{"compound": "bare Co(0001)", "system": "surface Co atom (bonded to 9 Co, and to W of the adsorbate; 0.2 Å below the adsorbate-free surface's top heavy atom) beside reacted WCl6 (split into Cl4W (on Co) and 2 × Cl (on Co)), coverage 1.19 per nm²", "method": "PBEsol ΔSCF on r²SCAN+rVV10 geometries", "remark": "its lab check passed, but had no case like this; its calibration, in a metal, may not carry over; other products may be lower; about the mean of a spin-split line", "core-level Co 2p3/2 binding energy (from the Fermi level, calibrated to one measured line) [eV]": 778.68}